DFT results

monoclinic Cu$_{2}$CdSnO$_{4}$ (space group C2/m, #12) by PBEsol → shortest interatomic distance 1.825 Å
rhombohedral InGaZnO$_{4}$ (space group R3m, #160), (11$\bar{2}$0) surface plane, 5.0 Å thick by PBEsol (remark: doubtful: the cells may differ in a second way, such as a distortion that only some of them made, so their differences needn't come from the stated change) → shortest interatomic distance 1.839 Å
monoclinic Fe$_{5}$Co$_{2}$ (space group C2/m, #12) by PBEsol → shortest interatomic distance 2.405 Å
monoclinic ordered In$_{0.5}$Ga$_{0.5}$TlSe$_{2}$ (space group P2/m, #10) by PBEsol → shortest interatomic distance 2.642 Å
monoclinic GaAlS$_{3}$ (space group C2/m, #12) by PBEsol → shortest interatomic distance 2.229 Å
monoclinic In$_{3}$AlGaN$_{2}$As$_{3}$ (space group Cm, #8) by PBE → shortest interatomic distance 1.897 Å
monoclinic TiNbCu$_{2}$ (space group P2/m, #10) by PBEsol → shortest interatomic distance 2.631 Å
In5P2AsSb2 (space group Cm) by r2SCAN → shortest interatomic distance 2.566 Å
monoclinic Fe$_{2}$CoNi (space group Cm, #8) by PBE → shortest interatomic distance 2.469 Å
monoclinic RuNiSi$_{2}$ (space group P2$_{1}$, #4) by r2SCAN → shortest interatomic distance 2.347 Å
theta-Al$_{2}$O$_{3}$ by PBEsol → shortest interatomic distance 1.762 Å
monoclinic ordered NiGe$_{0.5}$Si$_{0.5}$ (space group P2$_{1}$/m, #11) by PBE → shortest interatomic distance 2.284 Å
rocksalt NaH, (001) surface plane, 16.8 Å thick by r2SCAN (remark: doubtful) → shortest interatomic distance 2.379 Å
monoclinic CoNi$_{4}$ (space group C2/m, #12) by PBEsol → shortest interatomic distance 2.436 Å
monoclinic Co$_{2}$SbAsS$_{2}$ (space group P2$_{1}$, #4) by PBE → shortest interatomic distance 2.263 Å
monoclinic CdHgZnTe$_{3}$ (space group Cm, #8) by PBE → shortest interatomic distance 2.675 Å